Relaxed structures from a DFT study of interstitial Ru in Ge4SeS3 (P-1)

They can include metastable forms and reference structures, such as a clean host or a free molecule. Learned potentials proposed many of the starting structures, and made any amorphous part.

A periodic cell (Ge32RuS24Se8, charge -1, net moment 1 μB), relaxed in HSE06 with forces of up to 0.16 eV/Å left:
65
Lattice="2.3529 -11.3034 -0.0003 -11.5463 -0.0593 -0.0006 -3.515 2.8268 -10.6645" pbc="T T T"
Ge -12.431 -7.572 -9.606
Ge -6.836 -7.376 -9.403
Ge -10.151 -4.638 -9.397
Ge -13.676 -2.153 -9.42
Ge -8.006 -1.809 -9.411
Ge -11.393 1.014 -9.383
Ge -5.687 1.116 -9.355
Ge -4.387 -4.716 -9.307
S -9.161 -7.902 -9.064
S -3.384 -7.792 -9.125
S -1.8 -4.51 -9.093
S -10.374 -2.253 -9.076
S -4.552 -2.289 -9.118
S -13.767 0.597 -9.111
S -8.049 0.622 -9.083
S -7.018 -5.022 -9.042
Se -0.591 -7.703 -7.123
S -9.873 -5.043 -7.088
S -10.894 0.595 -7.041
S -5.114 0.633 -7.041
Se -6.315 -7.824 -6.94
S -4.115 -5.013 -6.902
Se -7.501 -2.157 -6.928
Se -1.784 -2.011 -6.875
Ge -4.949 -1.799 -6.781
Ge -2.768 1.081 -6.789
Ge -9.659 -7.428 -6.733
Ge -3.812 -7.406 -6.746
Ge -7.468 -4.699 -6.745
Ge -1.71 -4.597 -6.718
Ge -10.803 -1.793 -6.684
Ge -8.529 0.957 -6.732
Ge -9.869 -9.668 -3.975
Ge -4.089 -9.554 -3.98
Ge -7.712 -6.823 -4.004
Ge -1.991 -6.794 -3.974
Se -11.035 -6.438 -3.909
Ge -11.151 -3.865 -3.929
Ge -5.289 -3.841 -3.937
Ge -2.974 -1.094 -3.931
Ge -8.902 -1.133 -3.835
S -7.492 -9.22 -3.727
Se -5.226 -6.388 -3.729
Se -6.359 -0.759 -3.701
S -1.757 -9.172 -3.61
S -8.742 -3.518 -3.583
S -2.912 -3.517 -3.639
Se -12.071 -0.791 -3.576
S -4.645 -9.148 -1.607
S 1.239 -9.031 -1.61
S -8.227 -6.396 -1.623
S -2.354 -6.385 -1.608
S 0.03 -3.766 -1.622
S -5.786 -3.541 -1.575
S -3.443 -0.692 -1.561
Ge -6.951 -9.567 -1.441
Ge 0.908 -6.595 -1.407
S -9.147 -0.591 -1.412
Ge -2.302 -3.956 -1.299
Ge -1.146 -9.585 -1.206
Ge -4.707 -6.738 -1.249
Ge -8.183 -3.947 -1.24
Ge -5.803 -1.11 -1.218
Ge -11.337 -1.228 -0.448
Ru -8.444 -8.342 -0.033

A periodic cell (Ge32RuS24Se8, charge -2), relaxed in HSE06:
65
Lattice="2.3529 -11.3034 -0.0003 -11.5463 -0.0593 -0.0006 -3.515 2.8268 -10.6645" pbc="T T T"
Ge -12.47 -7.539 -9.6
Ge -10.02 -4.687 -9.612
Ge -6.788 -7.39 -9.399
Ge -13.657 -2.168 -9.405
Ge -8.097 -1.81 -9.407
Ge -11.385 1.036 -9.373
Ge -4.342 -4.739 -9.305
Ge -5.708 1.109 -9.343
S -9.135 -7.873 -9.078
S -3.403 -7.798 -9.096
S -1.739 -4.466 -9.055
S -4.547 -2.307 -9.121
S -10.437 -2.191 -9.099
S -13.758 0.618 -9.081
S -8.065 0.635 -9.065
S -6.874 -5.043 -9.025
S -9.843 -5.045 -7.176
Se -0.594 -7.685 -7.125
S -10.905 0.627 -7.031
S -5.117 0.622 -7.04
Se -6.309 -7.829 -6.93
S -4.06 -5.024 -6.896
Se -7.514 -2.173 -6.942
Se -1.792 -1.984 -6.861
Ge -9.649 -7.384 -6.757
Ge -7.477 -4.72 -6.756
Ge -4.961 -1.818 -6.794
Ge -2.776 1.104 -6.771
Ge -3.807 -7.411 -6.711
Ge -1.661 -4.58 -6.697
Ge -10.8 -1.78 -6.738
Ge -8.542 0.957 -6.716
Ge -9.919 -9.671 -3.986
Ge -4.165 -9.523 -3.954
Ge -7.717 -6.811 -4.005
Ge -1.978 -6.774 -3.958
Se -10.997 -6.476 -3.921
Ge -11.119 -3.9 -3.948
Ge -5.273 -3.865 -3.948
Ge -2.986 -1.127 -3.924
Ge -8.933 -1.141 -3.823
S -7.529 -9.212 -3.724
S -1.817 -9.17 -3.65
Se -5.224 -6.396 -3.743
Se -6.403 -0.731 -3.689
S -8.724 -3.523 -3.586
S -2.896 -3.544 -3.62
Se -12.102 -0.793 -3.569
S -4.679 -9.124 -1.576
S 1.166 -9.062 -1.633
S -8.218 -6.405 -1.612
S -2.276 -6.431 -1.595
S 0.065 -3.787 -1.646
S -5.789 -3.538 -1.587
S -3.478 -0.692 -1.565
Ge -6.995 -9.559 -1.43
Ge 0.901 -6.61 -1.396
S -9.172 -0.581 -1.4
Ge -1.195 -9.57 -1.262
Ge -2.245 -4.006 -1.282
Ge -4.693 -6.718 -1.192
Ge -8.184 -3.954 -1.223
Ge -5.825 -1.116 -1.216
Ge -11.325 -1.21 -0.37
Ru -8.466 -8.328 -0.021

A periodic cell (Ge32RuS24Se8, charge +4), relaxed in HSE06 with forces of up to 0.18 eV/Å left:
65
Lattice="2.3529 -11.3034 -0.0003 -11.5463 -0.0593 -0.0006 -3.515 2.8268 -10.6645" pbc="T T T"
Ge -4.921 -4.702 -10.357
Ge -2.707 -1.32 -10.107
Ge -6.8 -7.564 -9.382
Ru -2.944 -3.63 -9.352
Ge -8.045 -1.737 -9.372
Ge -1.056 -7.468 -9.32
Ge -10.224 -4.645 -9.345
Ge -11.384 0.948 -9.341
Ge -5.749 1.095 -9.296
S -6.866 -5.105 -9.241
S -4.765 -2.016 -9.198
S -13.843 0.647 -9.171
S -9.167 -7.951 -9.079
S -3.431 -7.793 -9.087
S -10.376 -2.254 -9.08
S -8.129 0.679 -9.007
S -12.612 -5.119 -8.886
S -3.842 -4.804 -7.357
Se -1.862 -2.295 -7.341
S -9.587 -5.102 -7.019
S -10.983 0.561 -6.991
S -5.204 0.712 -6.975
Se -6.327 -7.755 -6.894
Se -7.537 -2.14 -6.921
Se -0.499 -7.835 -6.837
Ge -3.813 -7.216 -6.813
Ge -10.93 -1.855 -6.796
Ge -9.494 -7.505 -6.726
Ge -7.22 -4.642 -6.744
Ge -5.016 -1.695 -6.742
Ge -2.827 0.922 -6.699
Ge -8.588 0.979 -6.648
Ge -1.658 -4.622 -6.475
Ge -9.794 -9.608 -4.033
Ge -7.633 -6.844 -3.975
Ge -4.14 -9.507 -3.935
Ge -1.818 -6.783 -3.868
Ge -8.868 -1.151 -3.927
Ge -10.993 -3.962 -3.837
Ge -5.385 -3.833 -3.84
Ge -3.125 -1.051 -3.823
Se -12.127 -0.829 -3.662
Se -6.349 -0.731 -3.715
S -7.468 -9.224 -3.638
Se -5.163 -6.353 -3.622
S -1.71 -9.147 -3.508
S -8.678 -3.572 -3.511
S -3.018 -3.438 -3.459
Se -10.907 -6.45 -3.305
S -4.601 -9.216 -1.583
S -9.224 -0.72 -1.563
S 1.27 -9.202 -1.507
S -8.005 -6.42 -1.477
S -2.412 -6.301 -1.472
S -5.896 -3.487 -1.472
S -0.129 -3.384 -1.444
S -3.529 -0.542 -1.415
Ge -6.955 -9.627 -1.252
Ge -1.051 -9.55 -1.33
Ge -8.207 -3.992 -1.196
Ge -11.593 -0.953 -1.16
Ge -6.006 -1.021 -1.202
Ge -4.814 -6.848 -1.133
Ge -2.562 -3.827 -1.068
Ge -10.183 -6.975 -1.002

A periodic cell (Ge32RuS24Se8, net moment 2 μB), relaxed in HSE06:
65
Lattice="2.3529 -11.3034 -0.0003 -11.5463 -0.0593 -0.0006 -3.515 2.8268 -10.6645" pbc="T T T"
Ge -12.561 -7.473 -9.409
Ge -6.89 -7.43 -9.396
Ge -10.181 -4.783 -9.402
Ge -7.839 -1.846 -9.41
Ge -5.651 0.991 -9.362
Ge -4.506 -4.589 -9.337
Ge -13.644 -1.881 -9.339
Ge -11.361 0.819 -9.328
S -3.383 -7.888 -9.105
S -9.226 -7.742 -9.09
S -12.586 -5.057 -9.111
S -11.029 -1.71 -9.127
S -13.78 0.543 -9.098
S -8.042 0.565 -9.124
S -6.846 -5.048 -9.028
S -4.722 -2.23 -9.046
S -9.775 -4.946 -7.077
Se -6.302 -7.848 -6.955
S -3.91 -5.065 -7.03
Se -7.635 -2.154 -6.954
S -5.12 0.603 -7.017
Se -0.54 -7.807 -6.93
S -10.949 0.723 -6.934
Ge -3.782 -7.464 -6.764
Ge -9.582 -7.381 -6.779
Se -1.87 -2.143 -6.816
Ge -10.865 -1.731 -6.761
Ge -2.723 0.946 -6.751
Ge -7.418 -4.657 -6.694
Ge -1.56 -4.666 -6.722
Ge -5.063 -1.812 -6.736
Ge -8.553 0.944 -6.731
Ge -4.046 -9.605 -3.975
Ge -7.66 -6.767 -3.976
Ge -1.838 -6.819 -3.987
Ge -11.191 -3.873 -3.953
Ge -5.312 -3.896 -3.964
Ge -9.909 -9.515 -3.932
Ge -3.106 -1.095 -3.914
Ge -8.871 -1.023 -3.93
Se -5.139 -6.426 -3.841
Se -10.913 -6.397 -3.655
S -8.817 -3.438 -3.714
Se -12.126 -0.754 -3.713
S -1.699 -9.206 -3.612
S -7.538 -9.132 -3.609
S -2.973 -3.507 -3.612
Se -6.337 -0.799 -3.603
S -4.575 -9.154 -1.594
S 1.214 -9.168 -1.553
S -2.322 -6.352 -1.606
S -8.016 -6.205 -1.587
S -5.897 -3.656 -1.567
S -0.07 -3.502 -1.578
S -9.277 -0.653 -1.564
S -3.426 -0.709 -1.53
Ge -4.618 -6.815 -1.44
Ge -8.312 -3.807 -1.4
Ge -6.984 -9.556 -1.264
Ge -2.447 -3.917 -1.273
Ge -1.173 -9.59 -1.234
Ge -11.651 -1.125 -1.221
Ge -10.385 -6.819 -1.124
Ge -5.772 -1.192 -1.048
Ru -6.129 -5.625 -0.022

A periodic cell (Ge32RuS24Se8, charge +3, net moment 1 μB), relaxed in DD-RSH-CAM with forces of up to 0.20 eV/Å left:
65
Lattice="2.3529 -11.3034 -0.0003 -11.5463 -0.0593 -0.0006 -3.515 2.8268 -10.6645" pbc="T T T"
Ge -1.091 -7.418 -9.453
Ge -6.786 -7.504 -9.442
Ge -10.269 -4.645 -9.405
Ge -8.091 -1.736 -9.434
Ge -11.428 0.953 -9.358
Ge -5.771 1.058 -9.348
Ge -4.645 -4.365 -9.239
Ge -2.515 -1.636 -9.237
S -9.171 -7.925 -9.136
S -3.476 -7.792 -9.133
S -12.613 -5.087 -9.113
S -6.849 -5.01 -9.144
S -10.462 -2.234 -9.078
S -13.905 0.59 -9.097
S -8.169 0.678 -9.089
S -4.898 -1.992 -8.896
S -9.697 -5.105 -7.082
S -3.983 -4.978 -7.13
Se -0.556 -7.774 -6.973
Se -1.808 -2.136 -6.992
S -10.965 0.579 -6.992
Se -6.351 -7.786 -6.932
Se -7.697 -2.13 -6.9
S -5.303 0.816 -6.93
Ge -9.548 -7.507 -6.783
Ge -3.837 -7.42 -6.791
Ge -1.595 -4.663 -6.806
Ge -7.376 -4.658 -6.712
Ge -10.805 -1.81 -6.731
Ge -8.585 0.971 -6.698
Ge -2.901 1.031 -6.652
Ge -5.341 -1.494 -6.19
Ge -1.809 -6.769 -4.112
Ge -9.794 -9.652 -4.023
Ge -4.143 -9.419 -3.984
Ge -7.564 -6.848 -4.029
Ge -11.084 -3.947 -4.046
Ge -8.978 -1.119 -3.952
Se -10.831 -6.5 -3.898
Ge -5.439 -3.859 -3.939
Ge -3.118 -0.973 -3.907
S -3.088 -3.381 -3.772
Se -6.421 -0.684 -3.767
S -7.444 -9.24 -3.669
S -1.744 -9.122 -3.678
Se -5.091 -6.357 -3.646
S -8.774 -3.521 -3.648
Se -12.12 -0.866 -3.627
S -2.208 -6.13 -1.691
S -4.547 -9.213 -1.588
S 1.213 -9.163 -1.621
S -8.045 -6.387 -1.623
S -0.186 -3.621 -1.626
S -5.879 -3.502 -1.578
S -9.216 -0.735 -1.562
S -3.526 -0.612 -1.55
Ge -10.283 -6.919 -1.533
Ge -2.633 -3.724 -1.461
Ge -6.955 -9.606 -1.28
Ge -1.243 -9.491 -1.323
Ge -8.259 -3.935 -1.296
Ge -5.89 -1.079 -1.226
Ge -4.569 -6.837 -1.109
Ge -11.548 -1.183 -1.088
Ru -0.372 -5.577 -0.27

A periodic cell (Ge32RuS24Se8, charge +2), relaxed in DD-RSH-CAM:
65
Lattice="2.3529 -11.3034 -0.0003 -11.5463 -0.0593 -0.0006 -3.515 2.8268 -10.6645" pbc="T T T"
Ru -12.411 -2.896 -10.445
Ge -1.175 -7.287 -9.567
Ge -6.86 -7.432 -9.456
Ge -8.179 -1.724 -9.545
Ge -4.48 -4.575 -9.375
Ge -11.499 0.967 -9.355
Ge -5.771 1.085 -9.389
Ge -10.206 -4.728 -9.268
S -9.218 -7.909 -9.126
S -3.513 -7.78 -9.116
S -6.869 -5.017 -9.101
Ge -2.391 -1.63 -9.118
S -8.179 0.668 -9.092
S -12.614 -4.858 -9.03
S -10.56 -2.347 -8.994
S -4.663 -2.125 -9.038
S -13.941 0.638 -9.032
Se -0.614 -7.661 -7.04
S -9.673 -5.121 -6.952
S -3.997 -4.984 -7.025
Se -7.631 -2.172 -7.016
S -10.989 0.603 -6.996
S -5.281 0.713 -7.005
Se -6.323 -7.839 -6.92
Ge -9.62 -7.519 -6.772
Ge -3.779 -7.388 -6.73
Ge -7.324 -4.679 -6.745
Se -1.891 -2.028 -6.728
Ge -5.152 -1.687 -6.66
Ge -8.593 0.901 -6.704
Ge -2.928 1.127 -6.657
Ge -1.668 -4.561 -6.629
Ge -10.915 -1.763 -6.588
Ge -7.394 -7.025 -4.43
Ge -9.836 -9.564 -4.028
Ge -4.146 -9.497 -3.976
Ge -5.328 -3.868 -3.993
Ge -1.894 -6.714 -3.94
Ge -11.121 -3.867 -3.889
Ge -8.894 -1.126 -3.878
Ge -3.173 -1.014 -3.887
S -7.427 -9.371 -3.774
Se -4.994 -6.399 -3.836
S -1.764 -9.112 -3.673
Se -10.876 -6.397 -3.73
Se -12.174 -0.746 -3.681
Se -6.381 -0.738 -3.738
S -8.722 -3.582 -3.59
S -3.014 -3.42 -3.601
S -7.714 -6.649 -1.775
S -4.59 -9.178 -1.596
S 1.179 -9.107 -1.591
S -2.257 -6.288 -1.598
S -5.873 -3.533 -1.566
S -0.101 -3.444 -1.566
Ge -10.13 -6.871 -1.483
Ge -8.071 -4.247 -1.49
S -9.255 -0.749 -1.541
S -3.556 -0.602 -1.532
Ge -6.988 -9.564 -1.355
Ge -1.29 -9.472 -1.312
Ge -4.669 -6.759 -1.298
Ge -2.445 -3.883 -1.275
Ge -11.633 -1.119 -1.206
Ge -5.94 -1.049 -1.232

A periodic cell (Ge32RuS24Se8, charge +1, net moment 1 μB), relaxed in DD-RSH-CAM with forces of up to 0.17 eV/Å left:
65
Lattice="2.3529 -11.3034 -0.0003 -11.5463 -0.0593 -0.0006 -3.515 2.8268 -10.6645" pbc="T T T"
Ge -12.573 -7.477 -9.437
Ge -6.882 -7.514 -9.397
Ge -10.177 -4.807 -9.417
Ge -4.699 -4.513 -9.432
Ge -13.441 -1.837 -9.37
Ge -5.583 1 -9.378
Ge -11.337 0.918 -9.322
S -5.391 -2.148 -9.162
Ge -7.795 -1.929 -9.233
S -3.401 -7.872 -9.133
S -9.225 -7.826 -9.076
S -12.579 -5.053 -9.138
S -11.051 -1.77 -9.116
S -7.945 0.442 -9.113
S -13.719 0.565 -9.104
S -6.94 -5.154 -9.023
S -9.809 -5.003 -7.076
S -4.002 -5.005 -7.118
S -5.117 0.631 -7.013
Se -6.294 -7.899 -6.949
Se -0.558 -7.798 -6.934
S -10.905 0.692 -6.925
Ge -3.793 -7.406 -6.795
Ge -1.657 -4.638 -6.751
Se -7.781 -2.174 -6.789
Se -1.985 -2.107 -6.84
Ge -9.606 -7.425 -6.747
Ge -7.467 -4.721 -6.658
Ge -5.19 -1.769 -6.735
Ge -10.958 -1.736 -6.673
Ge -8.503 0.895 -6.699
Ge -2.705 0.958 -6.745
Ge -4.011 -9.571 -3.972
Ge -7.605 -6.775 -3.952
Ge -1.76 -6.818 -4.007
Ge -11.16 -3.898 -3.951
Ge -5.303 -3.881 -3.971
Ge -9.87 -9.507 -3.942
Ge -3.091 -1.06 -3.93
Ge -8.871 -1.011 -3.897
Se -5.087 -6.413 -3.845
S -2.953 -3.485 -3.675
S -8.795 -3.435 -3.694
Se -12.105 -0.753 -3.747
S -1.656 -9.202 -3.613
S -7.493 -9.139 -3.594
Se -10.836 -6.408 -3.621
Se -6.323 -0.777 -3.628
S 1.25 -9.199 -1.554
S -4.547 -9.147 -1.586
S -2.294 -6.322 -1.63
S -5.849 -3.646 -1.563
S -0.064 -3.482 -1.596
Ge -4.565 -6.805 -1.455
S -7.904 -6.19 -1.546
S -3.408 -0.706 -1.534
S -9.25 -0.641 -1.538
Ge -2.435 -3.856 -1.35
Ge -8.265 -3.794 -1.394
Ge -1.144 -9.588 -1.238
Ge -6.96 -9.542 -1.244
Ge -11.64 -1.11 -1.236
Ge -10.315 -6.857 -1.053
Ge -5.758 -1.192 -1.09
Ru -6.072 -5.627 -0.011

A periodic cell (Ge32RuS24Se8), relaxed in DD-RSH-CAM with forces of up to 0.18 eV/Å left:
65
Lattice="2.3529 -11.3034 -0.0003 -11.5463 -0.0593 -0.0006 -3.515 2.8268 -10.6645" pbc="T T T"
Ru -9.596 -2.773 -10.637
Ge -10.029 -4.885 -9.564
Ge -6.857 -7.552 -9.392
Ge -12.572 -7.397 -9.438
Ge -4.71 -4.521 -9.412
Ge -13.446 -1.844 -9.36
Ge -5.581 1.013 -9.369
Ge -11.295 0.888 -9.31
S -12.627 -5.015 -9.155
Ge -7.819 -1.934 -9.209
S -9.177 -7.921 -9.052
S -3.399 -7.861 -9.127
S -5.412 -2.154 -9.15
S -11.071 -1.802 -9.097
S -7.936 0.447 -9.086
S -13.695 0.566 -9.109
S -6.955 -5.181 -9.035
S -9.79 -5.021 -7.104
S -4.037 -5.001 -7.095
S -5.103 0.638 -7.013
Se -6.282 -7.908 -6.939
Se -0.545 -7.78 -6.942
S -10.879 0.644 -6.91
Ge -3.793 -7.402 -6.788
Ge -1.673 -4.64 -6.807
Se -7.791 -2.178 -6.767
Se -2.001 -2.105 -6.834
Ge -2.688 0.978 -6.763
Ge -9.589 -7.417 -6.744
Ge -10.952 -1.788 -6.683
Ge -5.196 -1.765 -6.726
Ge -8.489 0.882 -6.677
Ge -7.493 -4.741 -6.649
Ge -9.87 -9.504 -3.961
Ge -1.756 -6.802 -4.013
Ge -11.137 -3.923 -3.979
Ge -5.306 -3.859 -3.994
Ge -4.05 -9.519 -3.944
Ge -7.628 -6.775 -3.944
Ge -3.082 -1.052 -3.929
Ge -8.89 -1.026 -3.898
Se -5.107 -6.391 -3.827
S -2.954 -3.472 -3.673
S -8.781 -3.449 -3.696
Se -12.102 -0.755 -3.741
Se -6.342 -0.732 -3.665
S -1.684 -9.182 -3.604
S -7.503 -9.135 -3.637
Se -10.829 -6.423 -3.616
S 1.246 -9.201 -1.56
S -4.586 -9.113 -1.555
S -2.296 -6.302 -1.637
S -5.844 -3.593 -1.6
S -0.059 -3.489 -1.613
S -7.899 -6.204 -1.521
S -9.232 -0.68 -1.545
S -3.433 -0.693 -1.54
Ge -4.574 -6.762 -1.424
Ge -8.25 -3.801 -1.378
Ge -2.428 -3.844 -1.347
Ge -1.144 -9.577 -1.236
Ge -7 -9.547 -1.216
Ge -11.616 -1.125 -1.231
Ge -5.8 -1.167 -1.147
Ge -10.31 -6.863 -1.009

A periodic cell (Ge32RuS24Se8, charge -1, net moment 1 μB), relaxed in DD-RSH-CAM with forces of up to 0.16 eV/Å left:
65
Lattice="2.3529 -11.3034 -0.0003 -11.5463 -0.0593 -0.0006 -3.515 2.8268 -10.6645" pbc="T T T"
Ge -12.437 -7.572 -9.595
Ge -6.839 -7.376 -9.414
Ge -10.144 -4.635 -9.394
Ge -13.675 -2.149 -9.426
Ge -8.006 -1.807 -9.422
Ge -11.394 1.011 -9.39
Ge -5.684 1.114 -9.361
Ge -4.381 -4.718 -9.309
S -9.166 -7.902 -9.067
S -3.384 -7.791 -9.128
S -1.795 -4.505 -9.088
S -10.374 -2.254 -9.077
S -4.552 -2.289 -9.12
S -13.77 0.591 -9.113
S -8.049 0.624 -9.089
S -7.016 -5.019 -9.049
Se -0.593 -7.705 -7.112
S -9.871 -5.043 -7.082
S -10.893 0.595 -7.042
S -5.115 0.633 -7.038
Se -6.316 -7.82 -6.943
S -4.116 -5.015 -6.898
Se -7.504 -2.149 -6.927
Se -1.789 -2.004 -6.872
Ge -4.947 -1.799 -6.777
Ge -2.767 1.073 -6.781
Ge -9.655 -7.431 -6.726
Ge -3.81 -7.408 -6.74
Ge -7.464 -4.695 -6.742
Ge -1.711 -4.596 -6.708
Ge -10.802 -1.794 -6.676
Ge -8.527 0.958 -6.729
Ge -9.874 -9.665 -3.978
Ge -4.092 -9.554 -3.99
Ge -7.713 -6.82 -4.011
Ge -1.995 -6.792 -3.979
Se -11.031 -6.438 -3.91
Ge -11.15 -3.862 -3.937
Ge -5.291 -3.841 -3.941
Ge -2.977 -1.094 -3.932
Ge -8.902 -1.135 -3.844
S -7.492 -9.223 -3.732
Se -5.224 -6.39 -3.727
Se -6.355 -0.761 -3.701
S -1.76 -9.17 -3.617
S -8.742 -3.52 -3.59
S -2.913 -3.518 -3.64
Se -12.068 -0.792 -3.578
S -4.644 -9.149 -1.606
S 1.234 -9.029 -1.609
S -8.225 -6.395 -1.623
S -2.352 -6.386 -1.604
S 0.032 -3.762 -1.623
S -5.783 -3.543 -1.57
S -3.439 -0.692 -1.556
Ge -6.95 -9.572 -1.444
Ge 0.91 -6.589 -1.402
S -9.146 -0.597 -1.417
Ge -2.303 -3.956 -1.293
Ge -1.149 -9.581 -1.203
Ge -4.708 -6.738 -1.237
Ge -8.183 -3.947 -1.236
Ge -5.8 -1.112 -1.208
Ge -11.342 -1.239 -0.455
Ru -8.446 -8.342 -0.027

A periodic cell (Ge32RuS24Se8, charge -2), relaxed in DD-RSH-CAM with forces of up to 0.16 eV/Å left:
65
Lattice="2.3529 -11.3034 -0.0003 -11.5463 -0.0593 -0.0006 -3.515 2.8268 -10.6645" pbc="T T T"
Ge -12.475 -7.547 -9.597
Ge -10.027 -4.694 -9.6
Ge -6.789 -7.396 -9.412
Ge -13.656 -2.146 -9.406
Ge -8.087 -1.813 -9.418
Ge -11.39 1.025 -9.382
Ge -4.33 -4.739 -9.308
Ge -5.702 1.109 -9.348
S -9.14 -7.879 -9.084
S -3.403 -7.797 -9.1
S -1.733 -4.46 -9.057
S -4.541 -2.303 -9.119
S -10.431 -2.21 -9.106
S -13.767 0.613 -9.091
S -8.065 0.627 -9.073
S -6.869 -5.044 -9.034
S -9.83 -5.05 -7.176
Se -0.598 -7.69 -7.117
S -10.903 0.618 -7.033
S -5.121 0.627 -7.033
Se -6.314 -7.824 -6.93
S -4.061 -5.02 -6.892
Se -7.517 -2.164 -6.935
Se -1.795 -1.985 -6.852
Ge -9.646 -7.394 -6.752
Ge -7.464 -4.717 -6.754
Ge -4.958 -1.81 -6.788
Ge -2.775 1.092 -6.767
Ge -3.807 -7.407 -6.704
Ge -1.658 -4.587 -6.696
Ge -10.798 -1.789 -6.739
Ge -8.54 0.957 -6.712
Ge -9.924 -9.663 -3.981
Ge -4.169 -9.52 -3.962
Ge -7.717 -6.806 -4.008
Ge -1.976 -6.768 -3.959
Ge -11.116 -3.892 -3.965
Ge -5.276 -3.872 -3.951
Se -10.989 -6.466 -3.922
Ge -2.989 -1.127 -3.915
Ge -8.926 -1.143 -3.844
S -7.533 -9.213 -3.727
S -1.822 -9.166 -3.656
Se -5.22 -6.405 -3.737
Se -6.396 -0.735 -3.689
S -8.719 -3.527 -3.597
S -2.898 -3.547 -3.618
Se -12.099 -0.787 -3.538
S -4.686 -9.128 -1.57
S 1.159 -9.046 -1.629
S -8.216 -6.4 -1.609
S -2.257 -6.433 -1.586
S 0.072 -3.769 -1.649
S -5.789 -3.54 -1.58
S -3.479 -0.686 -1.556
Ge -7.004 -9.562 -1.429
Ge 0.898 -6.592 -1.392
S -9.175 -0.587 -1.413
Ge -1.204 -9.553 -1.258
Ge -2.247 -4.012 -1.277
Ge -4.689 -6.721 -1.156
Ge -8.185 -3.953 -1.222
Ge -5.828 -1.117 -1.205
Ge -11.351 -1.228 -0.427
Ru -8.479 -8.325 -0.013

A periodic cell (Ge32RuS24Se8, charge +4), relaxed in DD-RSH-CAM with forces of up to 0.15 eV/Å left:
65
Lattice="2.3529 -11.3034 -0.0003 -11.5463 -0.0593 -0.0006 -3.515 2.8268 -10.6645" pbc="T T T"
Ge -4.925 -4.694 -10.353
Ge -2.687 -1.322 -10.112
Ge -6.802 -7.561 -9.39
Ge -10.227 -4.646 -9.351
Ge -8.048 -1.737 -9.379
Ge -1.056 -7.468 -9.326
Ru -2.942 -3.632 -9.346
Ge -11.39 0.947 -9.345
Ge -5.748 1.096 -9.3
S -6.872 -5.102 -9.236
S -4.757 -2.017 -9.202
S -13.845 0.655 -9.169
S -9.17 -7.951 -9.081
S -3.433 -7.79 -9.088
S -10.379 -2.254 -9.077
S -8.129 0.681 -9.008
S -12.612 -5.121 -8.888
S -3.844 -4.803 -7.349
Se -1.857 -2.288 -7.334
S -9.587 -5.102 -7.016
S -10.982 0.561 -6.989
S -5.203 0.713 -6.975
Se -6.33 -7.752 -6.892
Se -7.538 -2.138 -6.92
Se -0.5 -7.829 -6.831
Ge -3.811 -7.214 -6.807
Ge -10.926 -1.856 -6.784
Ge -9.492 -7.505 -6.72
Ge -7.218 -4.642 -6.732
Ge -5.012 -1.696 -6.74
Ge -2.824 0.921 -6.69
Ge -8.587 0.978 -6.642
Ge -1.658 -4.619 -6.469
Ge -9.795 -9.607 -4.042
Ge -7.635 -6.842 -3.983
Ge -4.14 -9.506 -3.941
Ge -1.821 -6.786 -3.883
Ge -10.998 -3.957 -3.851
Ge -8.869 -1.149 -3.932
Ge -5.388 -3.832 -3.845
Ge -3.128 -1.056 -3.834
Se -12.127 -0.833 -3.663
Se -6.345 -0.734 -3.716
S -7.467 -9.222 -3.64
Se -5.163 -6.353 -3.619
S -1.711 -9.153 -3.515
S -8.679 -3.57 -3.51
S -3.02 -3.443 -3.464
Se -10.906 -6.45 -3.316
S -4.601 -9.218 -1.582
S -9.222 -0.72 -1.562
S 1.271 -9.208 -1.507
S -8.005 -6.419 -1.474
S -2.411 -6.298 -1.478
S -5.896 -3.489 -1.467
S -0.13 -3.387 -1.447
S -3.525 -0.551 -1.418
Ge -1.055 -9.557 -1.329
Ge -6.956 -9.626 -1.248
Ge -8.208 -3.992 -1.192
Ge -11.593 -0.958 -1.151
Ge -6.004 -1.021 -1.194
Ge -4.809 -6.848 -1.12
Ge -2.562 -3.825 -1.061
Ge -10.185 -6.978 -1.004

A periodic cell (Ge32RuS24Se8, net moment 2 μB), relaxed in DD-RSH-CAM:
65
Lattice="2.3529 -11.3034 -0.0003 -11.5463 -0.0593 -0.0006 -3.515 2.8268 -10.6645" pbc="T T T"
Ge -12.563 -7.475 -9.418
Ge -6.892 -7.43 -9.403
Ge -10.184 -4.794 -9.401
Ge -7.828 -1.84 -9.41
Ge -5.649 0.99 -9.368
Ge -4.505 -4.59 -9.342
Ge -13.64 -1.881 -9.345
Ge -11.359 0.815 -9.333
S -3.386 -7.888 -9.109
S -9.231 -7.744 -9.096
S -12.588 -5.058 -9.114
S -11.027 -1.712 -9.127
S -13.781 0.545 -9.102
S -8.043 0.569 -9.126
S -6.849 -5.045 -9.033
S -4.72 -2.228 -9.05
S -9.778 -4.949 -7.071
Se -6.303 -7.846 -6.955
S -3.909 -5.065 -7.03
S -5.119 0.603 -7.016
Se -0.543 -7.806 -6.929
Se -7.638 -2.15 -6.947
S -10.949 0.724 -6.932
Ge -3.778 -7.466 -6.761
Ge -9.58 -7.384 -6.776
Se -1.876 -2.142 -6.812
Ge -10.867 -1.731 -6.754
Ge -7.417 -4.658 -6.69
Ge -1.557 -4.667 -6.716
Ge -5.061 -1.813 -6.732
Ge -8.551 0.943 -6.725
Ge -2.721 0.944 -6.748
Ge -4.047 -9.603 -3.98
Ge -7.665 -6.763 -3.981
Ge -1.841 -6.817 -3.995
Ge -11.195 -3.871 -3.955
Ge -5.315 -3.894 -3.97
Ge -9.911 -9.513 -3.934
Ge -3.109 -1.093 -3.917
Ge -8.875 -1.02 -3.933
Se -5.137 -6.429 -3.849
Se -10.914 -6.398 -3.658
S -8.82 -3.436 -3.716
Se -12.124 -0.756 -3.714
S -1.699 -9.204 -3.613
S -7.539 -9.13 -3.609
S -2.974 -3.506 -3.612
Se -6.336 -0.801 -3.604
S -4.575 -9.16 -1.591
S -2.316 -6.35 -1.606
S -8.02 -6.205 -1.586
S -5.893 -3.654 -1.566
S -0.067 -3.505 -1.572
S -9.275 -0.654 -1.559
S 1.216 -9.17 -1.548
S -3.422 -0.71 -1.527
Ge -4.611 -6.82 -1.446
Ge -8.31 -3.805 -1.4
Ge -6.986 -9.556 -1.26
Ge -2.448 -3.914 -1.267
Ge -1.173 -9.59 -1.229
Ge -11.65 -1.126 -1.213
Ge -10.386 -6.818 -1.115
Ge -5.772 -1.191 -1.037
Ru -6.126 -5.629 -0.021
